Calculated properties

When GeHfO₄ (Amm2) is calculated with DFT (LDA) (remark: doubtful: it includes the strain energy of another functional's geometry), the formation energy per atom is -2.61 eV atom⁻¹. We ran DFT (PBEsol) on scheelite-type LuVO4 (I41/a) and found that its me* is 2.04 m_e. When B₄NP₂As (P3m1) (at 7.5 GPa) is calculated with r2SCAN0 (remark: doubtful), the calculated Eg^dir is 1.468 eV. We ran hybrid DFT (HSE06) on CrCoPd₆ (P4/mmm) (remark: not the ground state; doubtful) and found that its formation energy per atom is -0.26 eV atom⁻¹. We ran SevenNet-l3i5 (machine-learned potential) on CdHg₃Zn₃Te₇ (R3m) (+2.4% biaxial strain in the (0001) plane) and found that its mean atomic volume is 34.7 Å3/atom. When FeCo3Ni3 (P63/m) (-3.6% biaxial strain in the (0001) plane, other dimensions held) is calculated with DFT (PBEsol), the near-Fermi-level density of states (DOS, window half-width ≈ 0.4 eV) is 0.806 states/eV per atom, the spin polarization ratio near the Fermi energy is -39.00 %, the highest spin moment of any atom is 2.500 μ_B, the total energy per atom referenced to zero strain is 55.69 meV atom⁻¹ and the half-trace of the in-plane stress tensor (compression negative) is -25.94 GPa. When alpha-oxygen (C2/m) is calculated with mBJ, the calculated band gap Eg is 5.31 eV. When Ca₂FePbO₆ (I4/m) is calculated with vdW-DF-cx (remark: not the ground state), the near-Fermi-level density of states (DOS, window half-width ≈ 0.2 eV) is 0.491 states/eV per atom, the spin polarization ratio near the Fermi energy is -58.07 % and the highest spin moment of any atom is 2.104 μ_B.